Calculated properties

| Compound | Space group | Functional | Result |
|---|---|---|---|
| MnNb4C2S4 | P2/m | WC | magnetic moment per atom 0.17 μ_B/atom |
| Sr<sub>2</sub>ZrGeO<sub>6</sub> | C2/m | SevenNet-0 (machine-learned potential) | cell volume per atom 12.9 Å3/atom |